Calculated properties

We ran r2SCAN on ThRe2Ge2 [I4/mmm, tetragonal] and found that its magnetic moment is 0.00 μB per atom. We ran the Bethe-Salpeter equation (on r²SCAN's bands) on K2In2Al3F13 [P-1, triclinic] and found that its lowest singlet exciton binding energy from the Bethe–Salpeter equation is 1.047 eV, its splitting between the lowest singlet and the lowest bright exciton is 0.000 meV, its splitting between the lowest singlet and the first non-dark singlet is 0.000 meV, its total oscillator strength of the lowest bright exciton is 3.20 per nm³, its polarization-maximized oscillator strength of the lowest bright excitonic transition is 9.6 per nm³ and its singlet–triplet energy gap ΔEST is 490.4 meV. We ran r²SCAN+rVV10 on trigonal kalsilite (KAlSiO4) and found that its calculated density is 2.65 g/cm^3, its signed distance to the hull of all other phases (positive above) is -52 meV per atom and its cohesion energy is 6.04 eV atom⁻¹. Experimentally, KAlSiO4 (kaliophilite) has a density of 2.61 g/cm³ (printed as specific gravity). We ran r²SCAN+rVV10, averaged at 300 K on chalcopyrite AgFeSe2 and found that its average hole effective mass is 0.74 m0.